{"compound": "CrTi2Se4", "space_group": "#12", "method": "DFT (r2SCAN)", "average QTAIM atomic volume of Cr [Å³]": 11.7, "average QTAIM atomic volume of Ti [Å³]": 10.5, "average QTAIM atomic volume of Se [Å³]": 27.4}